Calculated properties

| Formula | Space group | Case | Functional | Result |
|---|---|---|---|---|
| Sr2Pd3AlSi4 | C222 | - | r2SCAN | unit cell dimension a 5.953 Å; unit-cell edge length b 5.978 Å; c 10.48 Å |
| 2H-NbS2 | - | Gd_Nb center, 1 in every 8 substituted | rVV10 | unit cell dimension a 3.442 Å; c 11.96 Å; doped-site bond distance d_avg, averaged over the 6 nearest neighbours 2.681 Å; lattice volume change on a per-atom basis 3.625 % |
| Rb2Cu2HfTe4 | C222 | Se_Te center, 1 in every 16 substituted | HSE06 | unit cell dimension a 6.253 Å; unit-cell edge length b 14.93 Å; c 6.252 Å; doped-site bond distance d_avg, averaged over the 3 nearest neighbours 2.533 Å; lattice volume change on a per-atom basis -0.852 % |
| HfZr2TiN4 | P4mm | - | r2SCAN | unit cell dimension a 3.187 Å; c 8.977 Å; volumetric mass density 8.466 g/cm3; average nearest-neighbour interatomic distance 2.186 Å; shortest nearest-neighbor distance 2.138 Å |
| Sc4PdNi2Zn | R-3m | - | r2SCAN | unit cell dimension a 4.571 Å; c 22.40 Å; volumetric mass density 5.765 g/cm3; average nearest-neighbour interatomic distance 2.783 Å; shortest nearest-neighbor distance 2.771 Å |
| Cd4HgS3Te2 | Cm | Se_Te center (next to 2 Cd and 2 Hg), 1 in every 6 substituted | r2SCAN | unit cell dimension a 14.37 Å; unit-cell edge length b 4.337 Å; c 10.59 Å; doped-site bond distance d_avg, averaged over the 4 nearest neighbours 2.679 Å; lattice volume change on a per-atom basis -1.243 % |
| CaMg3Zn8 | Cm | Al_Mg center (next to 3 Ca, 1 Mg and 12 Zn), 1 in every 9 substituted | r2SCAN | unit cell dimension a 9.008 Å; unit-cell edge length b 5.197 Å; c 9.157 Å; doped-site bond distance d_avg, averaged over the 16 nearest neighbours 3.131 Å; lattice volume change on a per-atom basis -0.419 % |
| SrInClBr2 | P21/m | - | HSE06 | unit cell dimension a 7.797 Å; unit-cell edge length b 4.752 Å; c 9.605 Å; volumetric mass density 3.712 g/cm3; average nearest-neighbour interatomic distance 3.053 Å; lattice parameter β (conventional cell) 91.11 deg |
| WMoS4 | P-6m2 | Br_S center (next to 3 Mo), 1 in every 16 substituted | r²SCAN+D3(BJ) | unit cell dimension a 3.180 Å; c 12.47 Å; doped-site bond distance d_avg, averaged over the 3 nearest neighbours 2.648 Å; lattice volume change on a per-atom basis 1.548 % |
| MoAl5 | P6322 | Be_Al center (site 1 of 3), 1 in every 40 substituted | r2SCAN | unit cell dimension a 4.860 Å; c 8.815 Å; doped-site bond distance d_avg, averaged over the 12 nearest neighbours 2.735 Å; lattice volume change on a per-atom basis -0.709 % |
| Nb3W | R-3m | - | r2SCAN | unit cell dimension a 9.219 Å; c 2.829 Å; volumetric mass density 11.07 g/cm3; average nearest-neighbour interatomic distance 2.823 Å; shortest nearest-neighbor distance 2.823 Å |
| In3Ga5N8 | Cm | Ge substituting for In (site 2 of 3), 1 in 6 | r2SCAN | unit cell dimension a 10.75 Å; unit-cell edge length b 6.606 Å; c 5.713 Å; doped-site bond distance d_avg, averaged over the 4 nearest neighbours 1.905 Å; lattice volume change on a per-atom basis -1.236 % |